DFT results

BaCoIrO6 (space group No. 149) was studied in HSE06, where its highest phonon frequency at q = 0 for the cell used in the calculation equals 769.7 cm-1 and its energy relative to the composition-weighted average of BaIr2O6 and BaCo2O6 in their P-31m forms equals -97.83 meV atom⁻¹. Within r2SCAN, CsCl-type RuSi is found to have a highest phonon frequency at q = 0 for the cell used in the calculation of 320.9 cm-1, a polycrystalline Poisson's ratio ν (Hill average) of 0.317, an isotropic aggregate V_P of 7.087 km/s, a polycrystalline transverse sound velocity of 3.669 km/s and a Debye temperature Θ_D from the average sound velocity of 528.3 K. ordered Mg0.25Zn1.75Si (space group No. 215) was studied in PBEsol, where its highest phonon frequency at q = 0 for the cell used in the calculation equals 349.5 cm-1 and its energy relative to the composition-weighted average of Mg2Si and Zn2Si in their Fm-3m forms equals 6.729 meV atom⁻¹. LaAgInGa2 (space group C2) was studied in SevenNet-0 (machine-learned potential), where its highest phonon frequency at q = 0 for the cell used in the calculation equals 205.3 cm-1.